DFT results

r²SCAN predicts that Zn2AsSe [P-4m2] has an rms Fermi velocity of 7.39 10⁵ m/s, an a-axis plasma energy ħω_p of 4.74 eV, an unscreened plasma frequency along b of 4.74 eV and a Drude plasma frequency for E ∥ c of 1.60 eV.
fully quasi-harmonic phonons in HSE06 (with r2SCAN's k-mesh correction) predicts that Ga2BP3N8 [R3] has an average linear thermal expansion coefficient at 300 K (HSE06, full QHA) of 1.9 ppm/K.
r2SCAN+rVV10 gives Sr2Ca4SnGeS8 [Cm] an elastic shear modulus of 30 GPa and a modulus of elasticity in tension of 76 GPa.
r2SCAN+D4 gives the (0001) surface of Zr2Al4C5 [R-3m] a surface energy per unit area of 1.35 J/m².